{"compound": "NiAgCu", "space_group": "I4mm", "system": "at 3 GPa", "method": "PBEsol", "mean atomic volume [A^3/atom]": 12.5}
{"compound": "rhombohedral magnesium lead selenide (MgPbSe2)", "space_group": "R-3m", "method": "LDA", "compression modulus [GPa]": 63}